First-principles data

Task: estimate the r2SCAN+rVV10 result for a freestanding (100)-oriented antipolar Pbca ZrO2 thin film with a thickness of 6 cation layers (indexed on a 10.1 × 5.3 × 5.1 Å cell, with 1 × (O replaced by 2 F) on each face per 27 Å² cell) (remark: not checked against measurements).
Answer: mean bond length in cation layer 1 (counted from the surface, mean of both faces) 2.086 Å, mean bond length in cation layer 2 (counted from the surface, mean of both faces) 2.148 Å and mean bond length in cation layer 3 (counted from the surface, mean of both faces) 2.152 Å

Q: What does r2SCAN+rVV10 give for the reaction SiMe2Cl2 → SiC2H6* + Cl* + Cl* (in which further bonds part too; SiMe2Cl2 = dichlorodimethylsilane) on clean Ru(0001) surface (1.01 nm² cell)?
A: The Bader charge of the reacting Ru atom at the transition state is -0.04 e, the Bader charge of the reacting Si atom at the transition state is 2.74 e and the Bader charge of the reacting Cl atom at the transition state is -0.74 e.

Task: estimate the transition-state theory on rev-vdW-DF2//r2SCAN+rVV10 result for the reaction ZrCp(NMe2)3 → Zr(C5H5)(NMe2)2* + NMe2* (ZrCp(NMe2)3 = (cyclopentadienyl)tris(dimethylamido)zirconium) on clean W(110) surface (1.13 nm² cell, gas at 10 Pa) (remark: this method missed its lab check on sticking probabilities; crowded by its periodic images; the adsorbed molecule has a nearly broken bond; the product can fall back, so it assumes a further step that takes 1 s; with estimated vibrations).
Answer: log10 of the net rate per site in s⁻¹, ignoring competing reactions (150 °C) -1.5, log10 of the net rate per site in s⁻¹, ignoring competing reactions (250 °C) -0.5, log10 of the net rate per site in s⁻¹, ignoring competing reactions (350 °C) -0.8 and log10 of the net rate per site in s⁻¹, ignoring competing reactions (450 °C) -0.9

Q: What does HSE06 on r2SCAN geometries give for an In atom (bonded to 6 O; 3.28 Å from the defect) at an O vacancy holding one H (charge -1; as H on metal; the missing O was bonded to 1 In, 2 Ga and 1 Zn; nearest metals Ga at 1.8 Å, In at 2.0 Å, In at 2.2 Å, Zn at 2.5 Å and In at 3.2 Å) in amorphous indium gallium zinc oxide with an atomic ratio of In:Ga:Zn = 1:2:1 (remark: such values missed their lab check, which had only other elements; a learned potential made the glass; the structure isn't a minimum in HSE06; metals trap two of the electrons, and in HSE06 such forms are almost never as stable as charge +1)?
A: The quadrupole coupling C_Q of ¹¹⁵In is -290 MHz.

Task: estimate the a mean-field microkinetic model on rev-vdW-DF2 (worse than guessing on published processes) result for plasma-free ALD of Rh metal on Rh(111) with [RhCl(CO)2]2 and (CH3)2NNH2 (doses: 10 Pa for 2 s then 100 Pa for 10 s, with 5 s purges) (remark: this model missed its lab check; the model has no sink for the precursor's carbon, so any that stays limits growth; unlimited, CVD-like growth from an endless supply of gas, with solid C favoured).
Answer: net Rh growth per cycle (300 °C) 6.9 atoms/nm² and net Rh growth per cycle (400 °C) 230 atoms/nm²

Task: estimate the r2SCAN+rVV10 result for a freestanding (211)-oriented antipolar Pbca HfO2 thin film with a thickness of 2 cation layers (indexed on a 10.0 × 5.2 × 5.0 Å cell, bare) (remark: the same calculation in HSE06 missed its lab check; the k-mesh can miss a band edge).
Answer: ionisation energy (from the bulk band edge, mean of both faces) 7.47 eV

Q: What does PBE0-D3(BJ)//ωB97X-D3(BJ) give for the gas-phase ion-pair dissociation e⁻ + SO2Br → SOBr⁺ + O⁻ + e⁻ (remark: not checked against measurements)?
A: The thermochemical threshold energy at 0 K is 11.83 eV.

Q: What does detailed balance with unit sticking on optB88-vdW//rev-vdW-DF2 give for MeCpH adsorbed on Al/Sc-terminated Al3Sc(111) (MeCpH: 1-methylcyclopentadiene) (remark: the same calculation in rev-vdW-DF2 missed its lab check on binding energies)?
A: The log10 of the desorption rate constant in s⁻¹ (200 °C) is 5.2, the log10 of the desorption rate constant in s⁻¹ (300 °C) is 7.4 and the log10 of the desorption rate constant in s⁻¹ (400 °C) is 8.9.

Q: What does r2SCAN with HSE06 band edges give for a Cl substitutional on P in c-BP (remark: unreliable, as a larger cell changes the relaxation energy greatly)?
A: The mean phonon energy (electron capture at charge +2) is 58 meV.

Task: estimate the scalar-relativistic r2SCAN result for a two-atom system of uncharged W and Au in free space (lowest electronic state found, classical scattering by the repulsive part of the potential, W striking Au at rest, by laboratory energy) (remark: not checked against measurements).
Answer: nuclear stopping cross section (at 193 eV) 529 eV Å², nuclear stopping cross section (at 580 eV) 1070 eV Å², nuclear stopping cross section (at 1933 eV) 2140 eV Å² and nuclear stopping cross section (at 5800 eV) 3790 eV Å²

Task: estimate the ωB97M(2)//PBE0-D3(BJ) result for the gas-phase reaction BH2F → BH2 + F (remark: not checked against measurements).
Answer: bond dissociation enthalpy at 298 K 705.6 kJ/mol

Task: estimate the PBEsol result for Co_4 cluster on the clean Ti-terminated TiN(111) surface (lowest form found, unreacted with the surface) (remark: the same calculation in r2SCAN+rVV10 missed its lab check; includes a change of the slab's own moment; the program warned about an electronic state; the slab's magnetism may be an artefact).
Answer: binding energy per atom against isolated adatoms (positive if bound) 0.16 eV and energy to detach one atom as an isolated adatom 0.23 eV

Q: What does ωB97X-D3(BJ) give for gaseous NCl2⁺ (singlet, cation of: nitrogen dichloride)?
A: The zero-point energy is 0.136 eV.

Q: What does scalar-relativistic ωB97M-V give for a two-atom system of uncharged F and K in free space (lowest electronic state found, relative to the separate atoms) (remark: not checked against measurements)?
A: The interaction energy (0.4 Å apart) is 813.7 eV, the interaction energy (0.45 Å apart) is 615.5 eV, the interaction energy (0.5 Å apart) is 465.8 eV, the interaction energy (0.6 Å apart) is 258.4 eV, the interaction energy (0.7 Å apart) is 144.8 eV and the interaction energy (0.8 Å apart) is 83.80 eV.

Q: What does r2SCAN give for the γ-line for a rigid shift of 1/6[11-2] on the (111) plane of cubic nickel silicide Ni3Si (space group #221) (between atomic planes 2.00 Å apart) (remark: not checked against measurements)?
A: The greatest restoring stress (relaxed only along the normal) is 9.62 GPa and the fault energy after the whole slip (relaxed only along the normal) is 709 mJ/m².

Task: estimate the r2SCAN+rVV10 result for an isolated slab with 6 metal-atom layers built from bulk P21/c ZrO2 in the (-111) orientation (bare, doped with 2 La for Zr and 1 O vacancy per 44 Å² cell, dopants in the second cation layer) (remark: not checked against measurements).
Answer: mean effective coordination number of La 7.35, mean bond length of La 2.450 Å, mean Bader charge of La 2.13 e, shortest distance from La to La 3.37 Å, shortest distance from La to O vacancy 4.14 Å and mean change in the bond vectors far from the dopants 0.11 Å